Simulation summary

According to HSE06@PBE, a neutral vacancy on the sulfur sublattice (VS) (next to 2 Cd and 2 Zn) in Zn2Cd2S3Se (Pmm2) (supercell of 32 atoms) has a computed largest energy gap near the Fermi level of 2.420 eV and a computed HOMO-LUMO gap of 2.420 eV. At the DFT-PBE level, the (10-10) surface of TiCrC2 (R-3m) (3.4 Å film) (remark: doubtful) shows a surface energy σ of 2.6 J/m2. According to PBE+D3(BJ), the (0001) surface of corundum-type In2O3 (R-3c) (9.8 Å film) has a CBM depth below vacuum of 4.8 eV. As measured, In2O3 (Ia-3) has an electron affinity of 4.5 eV. At the SevenNet-l3i5 (machine-learned potential) level, a neutral Nb vacancy in NbMoSe4 (P-6m2) (24-atom cell, from the pure elements) (remark: doubtful: it includes the strain energy of another functional's geometry) shows a formation enthalpy of 3.8 eV. At the MACE-MPA-0+D3(BJ) (machine-learned potential) level, a two-dimensional (2D) nanosheet of ZrTe5 (Cmcm) (1L) shows a cleavage energy of 0.4 J/m2. According to DFT-PBEsol, TiZrSrBaO6 (F-43m) (remark: doubtful) has a harmonic mean of the directional hole effective masses of 1.159 mₑ. At the DFT-PBE level, the (10-10) surface plane of 3R-InAgO2 (4.8 Å thick film) shows an average nearest-neighbour interatomic distance of 2.066 Å, a film thickness (nucleus to nucleus) of 3.956 Å and a separation of the closest pair of atoms of 1.948 Å. At the WC level, a neutral vacancy on the oxygen sublattice (VO) (site 2 of 2) in WO3 (P4/mmm) (biaxially strained by +2% in the (001) plane, cell of 32 atoms) (remark: doubtful) shows a net spin magnetic moment per cell of 0.166 Bohr magnetons and a highest spin magnetic moment among all atomic sites of 0.037 Bohr magnetons. At the DFT-PBE level, a neutral Pt-on-Ni antisite (next to 1 Co, 4 Fe and 7 Pt) in Fe3CoPt5Ni3 (P2/m) (24-atom cell, from the pure elements) shows a formation enthalpy of 0.2 eV. At the DFT-PBE level, the (10-10) surface plane of TlYMg (P-62m) (6.5 Å thick film) shows a density of states within about 0.2 eV of the Fermi energy of 1.143 states/eV per atom. According to DFT-PBE, a neutral vacancy on the hafnium sublattice (VHf) in C15 Zn2Hf (supercell of 24 atoms) has a mean radial shift ⟨Δr⟩ of the defect's first neighbours (negative if inward) of -0.024 Å and a maximum host-atom displacement of 0.186 Å. According to DFT-HSE06, Sn3Se4S2 (P-1) has a computed energy gap of 1.3 eV. At the DFT-PBEsol level, the (010) surface of ZrTa (Cmmm) (7.2 Å film) shows a surface energy σ of 1.8 J/m2. According to DFT-PBEsol, a film, in (001) orientation, of CdO (≈12 Å thick, Cd → Mg substitution at the outermost Cd sites) has an average nearest-neighbour interatomic distance of 2.190 Å, a distance between the outermost atomic planes of 9.155 Å and a distance from a substituent to the closest unsubstituted atom of the slab of 2.052 Å. According to DFT-PBE, the (010) surface of CoCuGeSi (Pmn21) (16.9 Å film) has a density of states within about 0.2 eV of the Fermi energy of 0.478 states/eV per atom. At the DFT-PBEsol level, substitutional selenium on the phosphorus site (SeP) (next to 3 Al and 1 In) in Al2InP2As (P3m1) (12.5% Se-doped) (remark: doubtful) shows a net spin magnetic moment per cell of 0.333 Bohr magnetons and a highest spin magnetic moment among all atomic sites of 0.011 Bohr magnetons. At the DFT-r2SCAN level, the neutral copper interstitial (Cu_i) in InAs (Imm2) ((110) biaxial strain ε = +2.25%, 32-atom cell, As-rich limit) (remark: doubtful: it includes the strain energy of another functional's geometry) shows a formation enthalpy of 1.2 eV. According to DFT-PBE, Cd2SSe (P3m1) has an a-axis lattice constant of 4.291 Å and a c-axis lattice parameter of 7.005 Å. According to DFT-PBEsol, a neutral vacancy on the vanadium sublattice (v_V) in AlV (P-6m2) (supercell of 36 atoms) has a mean radial shift ⟨Δr⟩ of the defect's first neighbours (negative if inward) of 0.046 Å and a maximum host-atom displacement of 0.146 Å. At the HSE06@PBE level, the (100) surface plane of GeSi2 (C2/m) (H-terminated 11.8 Å slab) shows an ionization potential (IP) of 4.9 eV. At the EAM (force field) level, Ag2Mg (Immm) (remark: doubtful: it relaxed to a cell whose proportions differ from the given one's by over 8%; without LO-TO splitting) shows a highest Γ-point phonon frequency of 264 cm-1. According to PBE0, a neutral Ti interstitial in Hf2ZrTiO8 (Pm) (24-atom cell) has a computed largest energy gap near the Fermi level of 3.584 eV and a computed HOMO-LUMO gap of 1.691 eV. According to DFT-PBEsol, Li2F (P-3m1) has a volume of 12 A^3/atom. According to HSE06@PBE, GaAlAsSb (P3m1) has a computed direct gap Eg,dir of 0.869 eV. According to DFT-PBE, Sb substituting for Ge (site 1 of 2) in GeSi6 (P1) (1 in 4) (remark: doubtful: it includes the strain energy of another functional's geometry) has a ΔE_sub of 1.0 eV. According to DFT-PBEsol, the (11-20) surface of InAlPSb (R3m) (6.3 Å film) has an average nearest-neighbour interatomic distance of 2.499 Å, a film thickness (nucleus to nucleus) of 5.175 Å and a separation of the closest pair of atoms of 2.359 Å. At the EAM (force field) level, PtAg (P4/mmm) (remark: doubtful: the cell and its end members may not have kept one structure) shows a ΔE_mix vs. Fm-3m Ag and Fm-3m Pt of 241.3 meV atom⁻¹. At the DFT-r2SCAN level, SiGeC4N8 (P-43m) (remark: doubtful) shows a harmonic mean of the directional hole effective masses of 1.051 mₑ. At the RPBE level, the (100) surface of FeCoTe2 (Imm2) (7.9 Å film) (remark: doubtful) shows a workfunction of 4.1 eV. At the GLLB-SC level, a two-dimensional (2D) nanosheet of MoWSe4 (Pmmn) (N = 2 layers) (remark: doubtful) shows an electron effective mass of 0.94 mₑ. According to rVV10, the (100) surface of ThCo2Si2 (I4/mmm) (8.0 Å film) has a workfunction of 4.2 eV. According to vdW-DF-cx, a two-dimensional (2D) nanosheet of InTe (R3m) (1L) has a formation energy per atom of -0.2 eV per atom.